{"compound": "ScSbSe", "space_group": "I4/mmm", "method": "PET-OMat-S (machine-learned potential)", "incompressibility [GPa]": 69}
{"compound": "AgGaSr2", "space_group": "Fm-3m, #225", "method": "DFT (PBEsol)", "incompressibility [GPa]": 34}